First-principles data

With DFT (r2SCAN), we obtain for an O atom (bonded to 1 In, 2 Ga and 1 Zn; 3.84 Å from the defect) at interstitial H (charge -1; as a hydroxyl; nearest metals Ga at 2.5 Å, Zn at 2.7 Å, In at 2.8 Å, In at 3.1 Å and In at 3.1 Å) in low-density a-InGaZnO$_4$ model with ρ = 4.75 g·cm⁻³ (remark: not checked against measurements; a learned potential made the glass; metals trap two of the electrons, and in HSE06 such forms are almost never as stable as charge +1; includes a lasting rearrangement of the glass; without the cell's charged background, about 0.2 eV higher per unit of positive charge; with the core hole its sign may differ) an initial-state O 1s core-level shift (CLS) from the mean O binding energy in the defect-free film of 0.09 eV and an initial-state O 1s core-level shift (CLS) from the same atom's binding energy in the pristine structure of -0.20 eV.